Crystal & Symmetry & Case & Method & Bader charge of the P atom (defect charge +3) [e] & Bader charge of the P atom (defect charge +1) [e] & Bader charge of the P atom (defect charge -1) [e] \\
\hline
triclinic ordered GeSe0.25S0.75 & No. 2 & P_i center, ordered alloy & r²SCAN+rVV10 & 0.66 & -0.03 & -0.08 \\